Simulation summary

With r2SCAN+rVV10, we obtain for orthorhombic BiScO2Br2 (space group Pmma, #51) a hole mass in the heaviest direction of 37.13 mₑ, a holes' distance to the next band at their edge of 0.10 eV, an electrons' least distance to the next band, among the states near their edge of 0.04 eV, a holes' least distance to the next band, among the states near their edge of 0.00 eV, a mean mass of the heavier carrier of 1.06 mₑ and a ratio of the heavier carrier's mean mass to the lighter one's of 1.37.
Calculations on cubic Bi2HgS4 (space group Fd-3m, #227) with r2SCAN+D4 yield a hole mass in the heaviest direction of 1.62 mₑ, a holes' distance to the next band at their edge of 0.00 eV and a complexity factor of the holes of 7.4.
With r2SCAN meta-GGA, we obtain for monoclinic Si3P2 (space group P21/m, #11) a hole mass in the heaviest direction of 0.95 mₑ, a holes' distance to the next band at their edge of 0.96 eV, an electrons' least distance to the next band, among the states near their edge of 0.20 eV, a holes' least distance to the next band, among the states near their edge of 0.37 eV, a distance from the electrons' edge to the other spin's of 0.00 eV and a distance from the holes' edge to the other spin's of 0.00 eV.
Calculations on tetragonal NaBa2AgH6 (space group P4/mmm, #123) with r2SCAN meta-GGA yield a hole mass in the heaviest direction of 0.86 mₑ, a density-of-states mass of the holes of 0.33 mₑ, a holes' distance to the next band at their edge of 0.91 eV and a holes' least distance to the next band, among the states near their edge of 0.81 eV.
Calculations on tetragonal KMnSb (space group P4/nmm, #129) with r2SCAN meta-GGA (remark: or more) yield a hole mass in the heaviest direction of 50 mₑ.
With r2SCAN+rVV10, we obtain for monoclinic thallium(I) selenite (space group C2/m, #12) a hole mass in the heaviest direction of 2.02 mₑ, a holes' distance to the next band at their edge of 0.45 eV, an electrons' least distance to the next band, among the states near their edge of 0.20 eV, a holes' least distance to the next band, among the states near their edge of 0.22 eV, a mean mass of the heavier carrier of 1.21 mₑ and a ratio of the heavier carrier's mean mass to the lighter one's of 2.11.
With a calculation of effective masses (r2SCAN on HSE06's structure, without spin-orbit coupling), we obtain for orthorhombic Sr2PdO3 (space group Immm, #71) (remark: or more) a hole mass in the heaviest direction of 50 mₑ.
With r2SCAN+rVV10, we obtain for orthorhombic silver antimony sulfide (space group Fdd2, #43) a hole mass in the heaviest direction of 0.29 mₑ, a holes' distance to the next band at their edge of 0.42 eV, an electrons' least distance to the next band, among the states near their edge of 0.00 eV, a holes' least distance to the next band, among the states near their edge of 0.14 eV and a mean mass of the heavier carrier of 0.38 mₑ.
Calculations on monoclinic LuCrSeS (space group Cm, #8) with r2SCAN meta-GGA yield a hole mass in the heaviest direction of 2.67 mₑ, a holes' distance to the next band at their edge of 0.26 eV, an electrons' least distance to the next band, among the states near their edge of 0.70 eV and a holes' least distance to the next band, among the states near their edge of 0.23 eV.
Calculations on wurtz-stannite Li2CdGeO4 with DFT (PBE) yield a hole mass in the heaviest direction of 18.07 mₑ, a density-of-states mass of the holes of 8.14 mₑ, a holes' distance to the next band at their edge of 0.00 eV and a holes' least distance to the next band, among the states near their edge of 0.00 eV.
Calculations on orthorhombic BaIn2Te4 (space group Cccm, #66) with r2SCAN+rVV10 yield a hole mass in the heaviest direction of 1.15 mₑ, a holes' distance to the next band at their edge of 0.02 eV, an electrons' least distance to the next band, among the states near their edge of 0.92 eV and a holes' least distance to the next band, among the states near their edge of 0.00 eV.
Calculations on zinc silicate phase II with r2SCAN meta-GGA yield a hole mass in the heaviest direction of 8.96 mₑ, a holes' distance to the next band at their edge of 0.15 eV, an electrons' least distance to the next band, among the states near their edge of 3.79 eV and a holes' least distance to the next band, among the states near their edge of 0.03 eV.